Calculated properties

With DFT-r2SCAN, we obtain for Ag [Fm-3m] (in tension along [211], other stresses relaxed) (remark: past the first instability in r2SCAN) a distance between the Ag-Ag neighbours that the load stretches most (at 10% tensile strain) of 3.106 Å, a distance between the Ag-Ag neighbours that the load stretches most (at 12.5% tensile strain) of 3.160 Å, a distance between the Ag-Ag neighbours that the load stretches most (at 15% tensile strain) of 3.215 Å, a distance between the Ag-Ag neighbours that the load stretches most (at 17.5% tensile strain) of 3.271 Å and a distance between the Ag-Ag neighbours that the load stretches most (at 20% tensile strain) of 3.327 Å.